First-principles data

## Sn₂Te₈TiW [C2/m]
HSE results
electronic DOS in a window of about ±0.4 eV centered on the Fermi energy: 0.450 states/eV per atom